Calculations on a chemically disordered alloy of Ni0.875Mg0.125MoO4 (P2/c, no. 13) with r²SCAN+U yield an E_f of -1.82 eV per atom.
With r²SCAN+U, we obtain for a chemically disordered alloy of CaV0.75Zr0.25O3 (Pnma, no. 62) a volume of 11.3 Å³ per atom.
With HSE06 hybrid DFT, we obtain for the (101) surface plane of In2GeSe (I-42d, no. 122) (half a plane of In termination above Se, from the bulk band edges) an ionization energy of 5.26 eV.
With r2SCAN meta-GGA, we obtain for the (103) surface plane of lanthanum manganese iridium germanide (LaMnIrGe2) (I-4m2, no. 119) (half a plane of Mn termination above Ge) an electron work function of 3.56 eV.
With HSE06 hybrid DFT, we obtain for the (10-10) surface plane of BaGe4O9 (P321, no. 150) (2 O termination above BaGe2O, from the bulk band edges) an ionization energy of 9.14 eV.
With r2SCAN meta-GGA, we obtain for the (100) surface plane of magnesium cadmium zinc oxide (Mg14CdZnO16) (Pmmm, no. 47) (Mg6CdZnO8 termination above Mg8O8, from the bulk band edges) an ionization energy of 3.91 eV.
With DD-RSH-CAM, we obtain for an In_Ba center in barium indium oxide (Ba3In2O6) (I4/mmm, no. 139) (crystallographic site 2a located at 0, 0, 0) a (+/0) CTL above the VBM of 3.09 eV and a (+/0) CTL below the CBM of 0.01 eV.
Calculations on the (010) surface plane of CsNbB2O6 (Pmn2_1, no. 31) (O termination above Cs and Nb, from the bulk band edges) with r2SCAN meta-GGA yield an EA of 2.26 eV.
With r2SCAN meta-GGA, we obtain for a V_Ti^0 center in silver chromium titanium sulfide (AgCrTiS4) (I2_12_12_1, no. 24) (Ti-rich conditions) a defect formation enthalpy ΔH_f of 6.75 eV.
Calculations on the (11-20) surface of La3ScO6 (R-3) (ending in half a plane of La over O, from the bulk band edges) with r2SCAN meta-GGA yield an EA of -1.14 eV.
With r²SCAN with HSE06 band edges, we obtain for a Br_i center in lithium magnesium bromide (Li2MgBr4) (Cmmm, no. 65) a photoluminescence linewidth at 300 K for recombination of a valence-band hole with the defect in charge state -1 of 0.69 eV.
Calculations on a V_N center in Hf2ON2 (I4/mmm, no. 139) with r²SCAN with HSE06 band edges (remark: further charges may be stable) yield a full width at half maximum of the emission band at 300 K for electron capture at charge +2 of 0.44 eV.